First-principles data

compound & case & functional & remark & polar displacement of the metals along the metal-oxygen chain axis [Å] \\
\hline
single-layer NbOBr$_{2}$ with the NbOI$_{2}$-type structure & at -2% strain along the metal-oxygen chain axis with the other axis held, relaxed from a polar start & r²SCAN+rVV10 & this method missed its lab check; it has no polar well & 0.001 \\
single-layer NbOCl$_{2}$ with the NbOI$_{2}$-type structure & ε$_{biaxial}$ = +4%, optimised from a polar initial guess & r²SCAN & the same calculation in r2SCAN+rVV10 missed its lab check & 0.248 \\
2D NbOI$_{2}$ (monolayer, NbOI$_{2}$ prototype) & ε$_{biaxial}$ = -4%, optimised from a polar initial guess & LDA & the same calculation in r2SCAN+rVV10 missed its lab check; it has no polar well & 0.000 \\